First-principles data

Cu (space group No. 225), (111) cleavage through a layer of substitutional Mn on Cu sites, Mn areal density 4.52 nm⁻², i.e. 1 per 4 in-plane primitive cells, uncharged cell, interlayer spacing 2.06 Å at the cut by r2SCAN → rigid-body separation energy E$_{sep}$ at a crack opening of 0.25 Å 0.268 J m⁻², rigid-body separation energy E$_{sep}$ at a crack opening of 0.45 Å 0.673 J m⁻², rigid-body separation energy E$_{sep}$ at a crack opening of 0.49 Å 0.758 J m⁻², rigid-body separation energy E$_{sep}$ at a crack opening of 0.65 Å 1.096 J m⁻², rigid-body separation energy E$_{sep}$ at a crack opening of 0.9 Å 1.571 J m⁻², rigid-body separation energy E$_{sep}$ at a crack opening of 1.4 Å 2.254 J m⁻²
Si (space group No. 227), (111) cleavage through a layer of substitutional Ge on Si sites, Ge areal density 1.95 nm⁻², i.e. 1 per 4 in-plane primitive cells, uncharged cell, interlayer spacing 2.36 Å at the cut by r2SCAN → rigid-body separation energy E$_{sep}$ at a crack opening of 0.25 Å 0.248 J m⁻², rigid-body separation energy E$_{sep}$ at a crack opening of 0.45 Å 0.638 J m⁻², rigid-body separation energy E$_{sep}$ at a crack opening of 0.6 Å 0.963 J m⁻², rigid-body separation energy E$_{sep}$ at a crack opening of 0.65 Å 1.073 J m⁻², rigid-body separation energy E$_{sep}$ at a crack opening of 0.9 Å 1.602 J m⁻², rigid-body separation energy E$_{sep}$ at a crack opening of 1.4 Å 2.477 J m⁻²
Al (space group No. 225), decohesion between adjacent (310) planes, split where the atomic layer spacing is 0.63 Å by r2SCAN → rigid-body separation energy E$_{sep}$ at a crack opening of 1.4 Å 1.583 J m⁻², rigid-body separation energy E$_{sep}$ at a crack opening of 1.9 Å 1.903 J m⁻², rigid-body separation energy E$_{sep}$ at a crack opening of 2.6 Å 2.176 J m⁻², rigid-body separation energy E$_{sep}$ at a crack opening of 3.6 Å 2.354 J m⁻², energy per unit area to pull the two halves far apart without relaxation 2.429 J m⁻²